DFT results

At the HSE06 level, the complex formed by a substitutional B atom and Fe in an interstitial position in diamond cubic elemental silicon (space group No. 227) (charge 0, spin 3/2, about C3v symmetry, nucleus: Si with 1 B at 2.07 Å and 3 Si at 2.39 Å, 4.33 Å from the atom with the most spin) shows a spin density integrated over the atom's Voronoi cell of 0.012 electrons, a l = 0 projected spin population in the atom's PAW sphere of 0.005 electrons and a p-orbital spin population in the atom's PAW sphere of 0.006 electrons.